DFT results

Calculations on HfZr3Ti2N6 (Amm2) (+3% biaxial strain in the (001) plane, other dimensions held) with MACE-MPA-0 (machine-learned potential) yield an E(ε) − E(0) of 36.76 meV per atom and a mean in-plane stress σ_∥ (positive = tensile) of 15.80 GPa.
With r2SCAN+D3(BJ), we obtain for ordered Mg0.25Zn0.75O (#38) (-1.2% uniaxial strain along [010]) an E(ε) − E(0) of 0.597 meV per atom and a uniaxial normal stress (compression negative) of -1.338 GPa.
With PET-OMat-S (machine-learned potential), we obtain for Ru5Si3 (#55) (-0.8% biaxial strain in the (001) plane) an E(ε) − E(0) of 1.826 meV per atom and a mean in-plane stress σ_∥ (positive = tensile) of -2.832 GPa.
With SevenNet-l3i5 (machine-learned potential), we obtain for TiHfPb2O6 (#25) (-2% uniaxial strain along [010]) an E(ε) − E(0) of 2.792 meV per atom and a uniaxial normal stress (compression negative) of -3.002 GPa.
Calculations on VRuBa2O6 (#123) (+1% uniaxial strain along [110]) with MACE-MPA-0 (machine-learned potential) yield an E(ε) − E(0) of 0.755 meV per atom and a uniaxial normal stress (compression negative) of 1.839 GPa.
Calculations on ordered Cd0.5Zn0.5S (#156) (-4.5% biaxial strain in the (0001) plane, other dimensions held) with PET-OMat-S (machine-learned potential) yield an E(ε) − E(0) of 42.38 meV per atom and a mean in-plane stress σ_∥ (positive = tensile) of -7.159 GPa.
Calculations on Sc2InN3 (#164) (+1.6% biaxial strain in the (0001) plane, other dimensions held) with SevenNet-0 (machine-learned potential) yield an E(ε) − E(0) of 7.936 meV per atom and a mean in-plane stress σ_∥ (positive = tensile) of 6.527 GPa.
Calculations on AlB2N3 (P63mc) (+1% biaxial strain in the (0001) plane, other dimensions held) with PET-MAD-S 1.6 (machine-learned potential) yield an E(ε) − E(0) of 3.333 meV per atom and a mean in-plane stress σ_∥ (positive = tensile) of 7.050 GPa.
Calculations on Sn2GeSe3 (#164) (-0.75% biaxial strain in the (0001) plane) with PBE yield an E(ε) − E(0) of 0.805 meV per atom and a mean in-plane stress σ_∥ (positive = tensile) of -0.631 GPa.
With PBEsol, we obtain for ordered Hf0.5Zr0.5O2 (#115) (-3% uniaxial strain along [001]) an E(ε) − E(0) of 11.05 meV per atom and a uniaxial normal stress (compression negative) of -10.84 GPa.
With PET-OMAD-S+D3(BJ) (machine-learned potential), we obtain for InLiCs2Cl6 (#166) (+1.6% biaxial strain in the (0001) plane) an E(ε) − E(0) of 1.909 meV per atom and a mean in-plane stress σ_∥ (positive = tensile) of 0.712 GPa.
Calculations on CuNiCo (#107) (+2% biaxial strain in the (100) plane, other dimensions held) with PET-OMat-S (machine-learned potential) yield an E(ε) − E(0) of 10.85 meV per atom and a mean in-plane stress σ_∥ (positive = tensile) of 7.432 GPa.
With EAM (force field), we obtain for Al5CuW2 (#123) (+1.6% biaxial strain in the (110) plane, other dimensions held) an E(ε) − E(0) of 6.609 meV per atom and a mean in-plane stress σ_∥ (positive = tensile) of 3.833 GPa.
With PET-OMat-S (machine-learned potential), we obtain for SnInTa2S4 (#187) (-1.5% uniaxial strain along [0001]) an E(ε) − E(0) of 1.763 meV per atom and a uniaxial normal stress (compression negative) of -1.769 GPa.
Calculations on platinum disulphide (#164) (+1.6% uniaxial strain along [1-100], other dimensions held) with PBE+D3(BJ) yield an E(ε) − E(0) of 3.016 meV per atom and a uniaxial normal stress (compression negative) of 3.581 GPa.
Calculations on Cu2Pt3Co (#156) (-4.5% biaxial strain in the (11-20) plane, other dimensions held) with PET-OMat-S (machine-learned potential) yield an E(ε) − E(0) of 91.20 meV per atom and a mean in-plane stress σ_∥ (positive = tensile) of -26.66 GPa.
With PET-OMAD-S (machine-learned potential), we obtain for ordered Si0.5Sn0.5 (#8) (+1% biaxial strain in the (010) plane) an E(ε) − E(0) of 1.624 meV per atom and a mean in-plane stress σ_∥ (positive = tensile) of 1.001 GPa.
With vdW-DF-C09, we obtain for cubic perovskite BaMoO3 (Pm-3m) (+2% biaxial strain in the (110) plane, other dimensions held) an E(ε) − E(0) of 14.03 meV per atom and a mean in-plane stress σ_∥ (positive = tensile) of 8.268 GPa.
With PET-OMAD-S (machine-learned potential), we obtain for PbLa2S4 (#122) (-2.4% biaxial strain in the (110) plane, other dimensions held) an E(ε) − E(0) of 11.88 meV per atom and a mean in-plane stress σ_∥ (positive = tensile) of -3.591 GPa.
With PBEsol, we obtain for BST 50/50 (#8) (+0.8% biaxial strain in the (010) plane) an E(ε) − E(0) of 1.200 meV per atom and a mean in-plane stress σ_∥ (positive = tensile) of 2.218 GPa.
With r2SCAN, we obtain for β-tridymite SiO2 (P63/mmc) (-2.4% uniaxial strain along [11-20]) an E(ε) − E(0) of 5.158 meV per atom and a uniaxial normal stress (compression negative) of -3.925 GPa.
With PET-OMat-S (machine-learned potential), we obtain for strontium aluminum tantalate (#123) (+1.2% shear strain between [001] and [100]) an E(ε) − E(0) of 0.608 meV per atom and a shear stress σ_s of 1.314 GPa.
With GFN1-xTB (tight binding), we obtain for ordered Sn0.25Si0.75C (#156) (+2% biaxial strain in the (0001) plane) an E(ε) − E(0) of 13.79 meV per atom and a mean in-plane stress σ_∥ (positive = tensile) of 9.069 GPa.
Calculations on HfZr2TaMo2 (Imm2) (-3% biaxial strain in the (001) plane) with SevenNet-l3i5 (machine-learned potential) yield an E(ε) − E(0) of 20.89 meV per atom and a mean in-plane stress σ_∥ (positive = tensile) of -5.865 GPa.
With MACE-MPA-0 (machine-learned potential), we obtain for W2MoSi6 (C222) (+4.5% shear strain between [001] and [010]) an E(ε) − E(0) of 15.85 meV per atom and a shear stress σ_s of 8.243 GPa.
With MACE-MPA-0 (machine-learned potential), we obtain for Pt3NiSi4 (#6) (+2.4% biaxial strain in the (001) plane, other dimensions held) an E(ε) − E(0) of 18.56 meV per atom and a mean in-plane stress σ_∥ (positive = tensile) of 7.975 GPa.
With SevenNet-l3i5 (machine-learned potential), we obtain for VCu3SeS3 (#160) (+2.25% biaxial strain in the (0001) plane, other dimensions held) an E(ε) − E(0) of 5.507 meV per atom and a mean in-plane stress σ_∥ (positive = tensile) of 1.847 GPa.
With PET-OMat-S (machine-learned potential), we obtain for NbZrHf2O8 (#25) (+2% biaxial strain in the (001) plane, other dimensions held) an E(ε) − E(0) of 15.17 meV per atom and a mean in-plane stress σ_∥ (positive = tensile) of 10.40 GPa.
Calculations on rock-salt lanthanum monophosphide (-2.4% biaxial strain in the (001) plane) with r2SCAN yield an E(ε) − E(0) of 21.00 meV per atom and a mean in-plane stress σ_∥ (positive = tensile) of -5.228 GPa.
Calculations on AlBN2 (#160) (-0.5% uniaxial strain along [0001]) with LDA yield an E(ε) − E(0) of 0.418 meV per atom and a uniaxial normal stress (compression negative) of -3.359 GPa.
Calculations on InCo2Sb (#4) (-1.5% uniaxial strain along [001]) with PET-MAD-S 1.6 (machine-learned potential) yield an E(ε) − E(0) of 1.177 meV per atom and a uniaxial normal stress (compression negative) of -1.651 GPa.
Calculations on wurtzite copper monochloride (+0.8% uniaxial strain along [1-100]) with PET-OMAD-S+D3(BJ) (machine-learned potential) yield an E(ε) − E(0) of 0.043 meV per atom and a uniaxial normal stress (compression negative) of 0.107 GPa.